With HSE06, we obtain for Lu4N3 (I4/mmm) a density of states within about 0.2 eV of the Fermi level of 0.235 states/eV per atom.
With r2SCAN, we obtain for Bi3GaO (Pm-3m) a density of states within about 0.2 eV of the Fermi level of 0.846 states/eV per atom.
With PBEsol, we obtain for Cu₃Ag₅ (P4/mmm) a density of states within about 0.2 eV of the Fermi level of 0.274 states/eV per atom.
With AM05, we obtain for In4N3Sb (P3m1) a density of states within about 0.2 eV of the Fermi level of 0.192 states/eV per atom.
With r²SCAN+D3(BJ)-ATM, we obtain for AgCu (P6/mmm) (lattice parameters set to CuIn values) a density of states within about 0.2 eV of the Fermi level of 0.304 states/eV per atom.
Calculations on Al₃Ni₅ (Im-3m) with r²SCAN+rVV10 yield a density of states within about 0.2 eV of the Fermi level of 0.567 states/eV per atom.
With HSE06, we obtain for Zn₃Pd₂Sc₃ (P-62m) a density of states within about 0.2 eV of the Fermi level of 0.545 states/eV per atom.
With r2SCAN, we obtain for In₄NPAs₂ (P3m1) (under biaxial strain of +3% in the (10-10) plane) a density of states within about 0.2 eV of the Fermi level of 0.092 states/eV per atom, an energy relative to the unstrained cell of 15.75 meV/atom and a mean in-plane stress, positive in tension of 3.393 GPa.